rVV10 predicts that HfZr4Se10 in P-3m1 (remark: doubtful: the gap is so narrow that the bands may be inverted) has an effective mass of electrons of 0.49 mₑ.

hybrid DFT (HSE06) gives InGa2P3 in I-4m2, #119 (ε_biax = +3% in the (001) plane, all other strains zero) a computed minimum direct band gap of 1.643 eV.

DFT (r2SCAN) gives Ag3Sn4 in R-3m, #166 a compression modulus of 65 GPa.

DD-r2SCANH gives bismuth oxyselenide in I4/mmm, #139 a computed minimum direct band gap of 2.276 eV.

HISS gives Zr6Ti4AgPd in I4/mmm a computed energy band gap of 0.00 eV.

DFT (r2SCAN) predicts that Ba4Hf3PbO12 in P4/mmm, #123 has a static dielectric constant κ of 38.6.

vdW-DF gives In2GaAlSb2AsP in Cm, #8 a formation energy of -0.27 eV/atom.

DFT (r2SCAN) gives BaCrF6 in R-3m, #166 (remark: doubtful: the run may have ended in a false, metastable or unconverged electronic or spin state) a D(E) averaged from about 0.2 eV below to about 0.2 eV above EF of 0.635 states/eV per atom.